{"formula": "pristine Ta(110)", "case": "surface Ta atom (bonded to H and 10 Ta; level with the adsorbate-free surface's top heavy atom; one of 2 alike) beside reacted OH (split into O (on Ta) and H (on Ta)), surface coverage 0.81 nm⁻²", "xc": "r2SCAN+rVV10", "remark": "other products may be lower", "bond length Ta-H [Å]": 2.04, "shortest bond length Ta-Ta [Å]": 2.77, "longest bond length Ta-Ta [Å]": 3.33}